Simulation summary

monoclinic InSc2YN4 (P2/m) was studied in MACE-MPA-0 (machine-learned potential), where its volume equals 12.6 Å³ per atom. C12H10N2Te2 (P1) was studied in rVV10 (remark: doubtful: the cell isn't fully relaxed), where its volume equals 11.6 Å³ per atom. Within PBEsol, cubic BiTi (P2_13) (on the lattice of ZrBi) is found to have a N(E) within ~0.2 eV of E_F of 0.762 states/eV per atom, a G_VRH of 24.49 GPa, a Young's modulus (Voigt–Reuss–Hill average) of 63.57 GPa, an elastic stiffness coefficient c11 of 100.6 GPa, an elastic stiffness coefficient c12 of 28.25 GPa and an elastic stiffness coefficient c44 of 18.78 GPa. hexagonal Zr2S (P6_3/mmc) was studied in r2SCAN+SOC, where its heat of formation equals -1.25 eV per atom.